* ZrIrCoAl (space group F-43m), +2.4% biaxial strain in the (001) plane: PBEsol+DMFT calculated E_gap 0.00 eV
* SrZn₅ (space group F4̄3m): r2SCAN calculated E_gap 0.00 eV
* CaCo2SiGe (space group Fmm2): HISS calculated E_gap 0.00 eV
* W₂Co₃Al (space group Cmmm), -3.6% biaxial strain parallel to (001): HSE06 calculated E_gap 0.00 eV
* LiF₂ (space group P1̄): HSE06 calculated E_gap 4.39 eV
* Ni₂InSb (space group P6̄m2): r2SCAN+rVV10 calculated E_gap 0.00 eV
* ordered LaTa₀.₅Nb₁.₅Ir₂ (space group C222): HSEsol+SOC calculated E_gap 0.00 eV
* GaAl3B2P6 (space group P3m1), on the lattice of GaAl3B2As6: HSE06 calculated E_gap 1.48 eV
* rutile GeO2 (space group P42/mnm), +2% uniaxial strain along [110]: HSE06 calculated E_gap 3.65 eV [observed: unstrained GeO2 (rutile, P42/mnm): band gap = 4.68 eV]
* CsAuS₃ (space group C2/c): PBEsol calculated E_gap 1.81 eV
* Cs₂Cd₂SnTe₄ (space group C2/m), under uniaxial strain of -2% in the [100] direction: r2SCAN calculated E_gap 1.24 eV
* CoPS (space group Pmn2₁): MS-PBEl calculated E_gap 0.61 eV [observed: CoPS (pyrite-type derivative, tetragonal): band gap = 0.4 eV (298 K)]